r2SCAN predicts that Cu<sub>3</sub>NbTe<sub>2</sub>S<sub>2</sub> in #35 has an electron effective mass along a of 0.65 m_e, an electron effective mass m<sub>e</sub>* along the b direction of 1.4 m_e and an electron effective mass along the c axis of 1.8 m_e.
r2SCAN+rVV10 shifted to the HSE06 gap gives K<sub>2</sub>NpPu<sub>2</sub>S<sub>6</sub> in #12 a n (λ = 589 nm, E nearly ⊥ ab) of 2.10, a refractive index n at 3° from [100] (λ = 589 nm) of 3.15 and a refractive index for 589 nm light polarised parallel to the b-axis of 3.31.
r2SCAN gives SrPdZn11 in C2/m an electron occupation of the 4d subshell per palladium atom of 9.6, an occupied Pd 4d band center relative to the Fermi level of -3.52 eV, an electron occupation of the 3d subshell per zinc atom of 10 and an occupied Zn 3d band center relative to the Fermi level of -7.62 eV.
r2SCAN predicts that Pt<sub>2</sub>AuZn in #166 has a R at λ = 450 nm of 49 %, a R at λ = 550 nm of 60 %, a R at λ = 633 nm of 68 % and a R at λ = 650 nm of 68 %.
r2SCAN+rVV10 predicts that La<sub>2</sub>Co in #12 (remark: elastically unstable) has an elastic constant C<sub>46</sub> of -4.9 GPa.
r2SCAN+rVV10 gives Cs4ZnO3 in P21/c an energy separation between the two highest valence bands of 0.00 eV.
r2SCAN predicts that NaCuHfSeS2 in Cmcm has an occupied S 3p band center relative to the valence band maximum of -3.68 eV.
r2SCAN+U predicts that CsPb2NpCl8 in P-1 has a net magnetization of 0.11 T.
r2SCAN gives Mg16TaAl12 in R3m a ⟨V<sub>Bader</sub>⟩(Mg) of 8.0 Å^3, a ⟨V<sub>Bader</sub>⟩(Ta) of 27.6 Å^3 and a ⟨V<sub>Bader</sub>⟩(Al) of 33.4 Å^3.
r2SCAN+rVV10 predicts that C<sub>20</sub>H<sub>12</sub>Ag<sub>2</sub>O<sub>4</sub> in #15 has a formation energy of -0.14 eV atom⁻¹.
r2SCAN predicts that MgSnMoO6 in P42nm has an atomic volume of 11.3 Å3/atom.
r2SCAN gives CrU2N3 in Immm an electric field gradient V<sub>zz</sub> at Cr of -7.87 ×10²¹ V/m², a η<sub>Q</sub>(Cr) of 0.28, a size of the Cr NMR quadrupolar coupling C<sub>Q</sub> of 28.5 MHz and a highest-frequency Cr NQR line of 14.4 MHz.